Simulation summary

We ran r2SCAN on tetragonal Hf2Pd3Zn (P4mm) and found that its ρ is 12.24 g/cm^3, its energy above the convex hull of competing phases is -27 meV/atom, its cohesive energy (E_coh) is 5.15 eV per atom and its N(EF) is 0.38 per eV per atom. When α-hafnium oxide phosphate is calculated with r2SCAN, the ρ is 5.51 g/cm^3, the energy above the convex hull of competing phases is -23 meV/atom and the cohesive energy (E_coh) is 6.59 eV per atom. We ran rev-vdW-DF2 on NdPa2O6 (P-3m1) and found that its ρ is 9.48 g/cm^3, its energy above the convex hull of competing phases is 6 meV/atom and its N(EF) is 0.72 per eV per atom. We ran r²SCAN+rVV10 on tetragonal KAg2SbS4 (I-42m) and found that its ρ is 4.26 g/cm^3, its energy above the convex hull of competing phases is 8 meV/atom and its cohesive energy (E_coh) is 3.27 eV per atom.